Calculated properties

- amorphous InGaZnO4 (cooled at 270 K/ps), Zn atom (bonded to 5 O at 1.99 to 2.35 Å), defect-free, quenched sample 5: r2SCAN with semicore states (remark: such values missed their lab check; a learned potential made the glass) ⁶⁷Zn NMR quadrupolar coupling parameter C_Q 23.3 MHz